Simulation summary

Task: estimate the DFT (r2SCAN) result for the (10$\bar{1}$0) C1 Sb1 Ti2 surface [P6$_{3}$/mmc] (11.1-Å-thick slab).
Answer: density of states within about 0.2 eV of the Fermi energy 0.782 states/eV per atom

Task: estimate the HISS result for Ni5 Pd1 [P$\bar{6}$m2] (remark: doubtful: the run may have ended in a false, metastable or unconverged electronic or spin state).
Answer: density of states within about 0.2 eV of the Fermi energy 0.290 states/eV per atom, degree of spin polarisation around E$_{F}$ -21.66 % and maximum spin magnetic moment on a single atom 1.177 Bohr magnetons

Task: estimate the DFT-PBEsol result for the (11$\bar{2}$0) Cu1 Ga1 Mn1 surface [P$\bar{6}$m2] (6.1-Å-thick slab).
Answer: density of states within about 0.2 eV of the Fermi energy 0.665 states/eV per atom, degree of spin polarisation around E$_{F}$ -39.00 % and maximum spin magnetic moment on a single atom 3.362 Bohr magnetons

Task: estimate the r2SCAN+SOC result for Au2 Ga1 Mg1 [P6$_{3}$/mmc].
Answer: density of states within about 0.2 eV of the Fermi energy 0.207 states/eV per atom

Task: estimate the DFT-PBEsol result for a (110) thin film of Pt1 Sc1 Sn1 (roughly 9 Å in thickness, outermost Pt sites occupied by Ni).
Answer: density of states within about 0.2 eV of the Fermi energy 0.599 states/eV per atom

Q: What does WC give for the (010) surface of TiTaAl4 [Cmcm] (12.2 Å film) (remark: doubtful)?
A: The density of states within about 0.2 eV of the Fermi energy is 0.445 states/eV per atom.

Task: estimate the BLYP result for RuRh2 [P-3m1].
Answer: density of states within about 0.2 eV of the Fermi energy 1.108 states/eV per atom and mean carrier speed at the Fermi energy 5.375 10⁵ m/s

Q: What does DFT (LDA) give for the (110) Au1 Ca1 Ga1 In1 surface [Cmc2$_{1}$] (12.5-Å-thick slab)?
A: The density of states within about 0.2 eV of the Fermi energy is 0.396 states/eV per atom.

Task: estimate the DFT-PBEsol result for the (110) surface of Ti4IrAu [P4/mmm] (4.3 Å film).
Answer: density of states within about 0.2 eV of the Fermi energy 1.855 states/eV per atom

Q: What does DFT-PBEsol give for the (101) Ru1 Sc2 Zn2 surface [I4/mmm] (9.4-Å-thick slab) (remark: doubtful)?
A: The density of states within about 0.2 eV of the Fermi energy is 0.402 states/eV per atom.

Task: estimate the DFT-PBEsol result for the (101) Ag5 Sc1 Y4 surface [P4/mmm] (10.3-Å-thick slab).
Answer: density of states within about 0.2 eV of the Fermi energy 0.915 states/eV per atom

Task: estimate the DFT (r2SCAN) result for the (010) Cr2 Fe1 Se4 surface [C2/m] (7.2-Å-thick slab).
Answer: density of states within about 0.2 eV of the Fermi energy 0.258 states/eV per atom, degree of spin polarisation around E$_{F}$ 68.39 % and maximum spin magnetic moment on a single atom 3.401 Bohr magnetons